4H-SiC, doped with 10^20 cm⁻³ B, grown at 2175 °C with anion share 0.7 was studied in our DFT code (r2SCAN), where its log10 hole carrier concentration (cm-3) equals 19.27, its log10 of the compensating charge concentration in cm⁻³ equals 17.07 and its supersaturation Δμ equals 0.172 eV.
Within HSE (33% exact exchange) defect energies in mass action, GaAs, doped with 10^17.2 cm⁻³ Zn, grown at 550 °C with anion share 0.3 is found to have a log10 hole carrier concentration (cm-3) of 17.17 and a supersaturation Δμ of -0.642 eV.
Within VASP (PBEsol), ZnTe:Li ([Li] = 10^20.7 cm⁻³, growth temperature 1000 °C, anion share 0.98) is found to have a log10 hole carrier concentration (cm-3) of 20.35, a log10 of the compensating charge concentration in cm⁻³ of 19.48 and a supersaturation Δμ of -0.0762 eV.
Within VASP (PBEsol with hybrid band edges), Ge grown at 700 °C and doped with Ga to 10^20 cm⁻³ is found to have a log10 hole carrier concentration (cm-3) of 20.00, a log10 of the compensating charge concentration in cm⁻³ of 12.42, a log10 of the solubility limit in cm⁻³ of 20.49 and a supersaturation Δμ of -0.297 eV.
ZnTe–10% CdTe solid solution with 10^17.3 cm⁻³ Li doping, grown at 1000 °C (anion share 1) was studied in VASP (PBEsol with hybrid band edges), where its log10 hole carrier concentration (cm-3) equals 17.91, its log10 of the compensating charge concentration in cm⁻³ equals 16.13, its log10 of the solubility limit in cm⁻³ equals 21.12 and its supersaturation Δμ equals -0.942 eV.
Within VASP (PBEsol with hybrid band edges), diamond (C) doped with boron to 10^20 cm⁻³ at a growth temperature of 1700 °C is found to have a log10 hole carrier concentration (cm-3) of 18.22 and a supersaturation Δμ of 0.165 eV.
Within our DFT code (r2SCAN), MoS2 doped to 10^16.1 cm⁻³ with tantalum, grown at 600 °C in 10^−4 bar of hydrogen with the anion chemical potential a fraction 1 of the way from the anion-poor to the anion-rich limit, and subsequently annealed at 600 °C (remark: hydrogen from H2 or its compound with the anion, whichever gives it the lower chemical potential) is found to have a log10 hole carrier concentration (cm-3) of 16.07, a log10 of the solubility limit in cm⁻³ of 20.15 and a supersaturation Δμ of -1.16 eV.
SnS:Na ([Na] = 10^20.2 cm⁻³, growth temperature 700 °C, anion share 0.9) was studied in our DFT code (r2SCAN), where its log10 hole carrier concentration (cm-3) equals 20.45 and its log10 of the compensating charge concentration in cm⁻³ equals 15.96.